{"formula": "VCa₂GeO₆", "sg": "P4/mmm", "xc": "CHGNet 0.3.0 (machine-learned potential)", "mean atomic volume [Å³/atom]": 11}
{"formula": "NbHfC₂", "sg": "P4/mmm", "xc": "PET-MAD-S 1.6 (machine-learned potential)", "E_form [eV/atom]": -0.9}
{"formula": "ZrSiO4", "sg": "F-43m", "case": "at 1.5 GPa", "xc": "GW (G0W0@LDA)", "theoretical minimum direct band gap [eV]": 7.290}
{"formula": "TiZrBa₂O₆", "sg": "P4mm", "case": "-2% uniaxial strain along [100]", "xc": "LDA", "remark": "without LO-TO splitting", "highest phonon wavenumber at q = 0 (without LO–TO splitting) [1/cm]": 799}
{"formula": "W₃Ta₂ZrC₆", "sg": "Cm", "case": "+0.8% uniaxial strain along [010]", "xc": "PET-OMat-S (machine-learned potential)", "mean atomic volume [Å³/atom]": 11}
{"formula": "TaB₂", "sg": "P6/mmm", "case": "on the lattice of VB2", "xc": "PBEsol", "DOS within ~0.2 eV of EF [states/eV per atom]": 0.235, "mean magnitude of the group velocity on the Fermi surface [10⁵ m/s]": 11.06}
{"formula": "VHfSi₄", "sg": "Amm2", "xc": "PBEsol", "mean atomic volume [Å³/atom]": 14}
{"formula": "gamma′-Fe4C", "sg": "Pm-3m", "case": "no spin", "xc": "PBEsol", "remark": "doubtful: it includes the strain energy of another functional's geometry", "energy relative to the ferromagnetically initialized state [meV per Fe atom]": 280.9}